DFT results

Within SevenNet-0 (machine-learned potential), LaLu₃Se₄F₄ [Imm2, orthorhombic] is found to have a lowest optical phonon at the zone centre (negative if imaginary) of 44.17 cm⁻¹.